{"compound": "orthorhombic HfN6Nb5", "space_group": "Cmmm, no. 65", "method": "PET-OMAD-S (machine-learned potential)", "minimum optical phonon frequency ω_min at the Γ point (imaginary modes negative) [cm^-1]": -215.7}
{"compound": "rock-salt CTa", "system": "(001)-plane biaxial strain: -3%", "method": "LDA", "minimum optical phonon frequency ω_min at the Γ point (imaginary modes negative) [cm^-1]": 522.5}